Calculated properties

| crystal | system | functional | remark | molecular adsorption energy (negative if bound) [eV] |
|---|---|---|---|---|
| amorphous SiO2 with 4.1×10¹⁴ OH/cm² | pentanenitrile adsorbed, 1.45 nm² of surface per supercell | r²SCAN+rVV10 | not checked against measurements; one patch of a glass that a learned potential made; the slab has a lower form | -1.25 |